r²SCAN+SOC run on AcSBr (space group P4/nmm, tetragonal), +1.2% strain applied along the [001] axis finished: calculated direct gap Eg,dir = 3.875 eV
rVV10 run on Zr2SSeTe2 (space group P3m1, trigonal), -2% (0001) biaxial strain finished: V/N = 27.4 Å³/atom